HSE06 run on Mn3MoS8 (R-3m) finished: density of states within about 0.4 eV of the Fermi energy = 0.210 states/eV per atom, spin polarization around the Fermi energy = 99.08 %, largest on-site spin moment = 3.534 μ_B
PBEsol run on trigonal Th₂NAsO (P3m1), +0.5% biaxial strain in the (0001) plane finished: computed E_g = 0.8 eV
r2SCAN+rVV10 run on tetragonal Hf₃Se₂ (I4/mmm) (remark: without LO-TO splitting) finished: highest optical phonon frequency at Γ = 198 1/cm
MACE-MPA-0 (machine-learned potential) run on trigonal PtPbPO₆ (P312) finished: lowest optical-branch frequency at the BZ center (negative for an imaginary mode) = 61.73 1/cm
PBEsol+D3 run on trigonal Li₆SbAs (P3̄m1), 2 + 2 superlattice finished: cell volume per atom = 17 Å³ per atom
AM05 run on tetragonal YAuZn₂Ge (I4mm) finished: density of states within about 0.2 eV of the Fermi energy = 0.302 states/eV per atom
Stillinger-Weber (force field) run on tetragonal CdHgTe₂ (P4̄m2) finished: energy of mixing ΔE_mix (reference states: CdTe and HgTe, both in space group F4̄3m) = 0.020 meV per atom
MS0 run on cubic TiIrAgGa (F4̄3m) finished: density of states within about 0.2 eV of the Fermi energy = 0.722 states/eV per atom, mean magnitude of the group velocity on the Fermi surface = 3.394 10⁵ m/s
r²SCAN run on orthorhombic Ta₃GeC (Cmcm) finished: cell volume per atom = 15 Å³ per atom
PBEsol run on hexagonal Li₃P finished: computed minimum direct band gap = 2.037 eV
rVV10 run on CrTe2 (Cmcm) finished: cell volume per atom = 26 Å³ per atom
r²SCAN run on trigonal Ba₂Ni₂Pt (P3̄m1) finished: density of states within about 0.4 eV of the Fermi energy = 0.797 states/eV per atom, maximum zone-centre phonon frequency ω_max of the modelled cell = 197.8 1/cm, energy of mixing ΔE_mix (reference states: Ba₂Ni₃ and Ba₂Pt₃, both in space group P3̄m1) = -83.51 meV per atom
vdW-DF2 run on AuInGa2 (P4/mmm), on the lattice of AuInSn2 (remark: doubtful) finished: mean magnitude of the group velocity on the Fermi surface = 6.337 10⁵ m/s
LDA run on Cd2Zn2S3Se (P3m1) finished: E_f = -0.7 eV per atom
TASK run on Cu2ZnSnSe4 (I-42m) finished: computed minimum direct band gap = 0.241 eV [experiment: Cu2ZnSnSe4 (I-4): band gap 1.0 eV (direct)]
TASK run on monoclinic Pb₃STeSe (C2/m) (remark: doubtful) finished: m_h* (harmonic average over directions) = 0.178 m0